{"compound": "(0001) Ca3Pt2 surface", "space_group": "R-3, No. 148", "method": "r2SCAN", "work function [eV]": 2.76}
{"compound": "MgCdSeS", "space_group": "Pmn21", "method": "HSE06", "magnetic moment [μB per atom]": 0.00}
{"compound": "Ba2BiNbO6", "space_group": "R-3, No. 148", "method": "r2SCAN", "formation energy [eV per atom]": -2.70}
{"compound": "Cd8Te7Se", "space_group": "F-43m", "method": "r2SCAN", "electronic permittivity by r2SCAN": 7.42}
{"compound": "LaAsTe", "space_group": "Pnma, No. 62", "method": "r2SCAN+rVV10", "formation energy [eV per atom]": -1.52}
{"compound": "Zn35MnO36", "space_group": "P3m1", "method": "r2SCAN", "formation energy [eV per atom]": -1.64}
{"compound": "SmSb3Se6", "space_group": "P21/m", "method": "r2SCAN+rVV10", "volume [Å³ per atom]": 26.8}
{"compound": "perovskite SrIrO3", "method": "r2SCAN", "magnetic moment [μB per atom]": 0.20}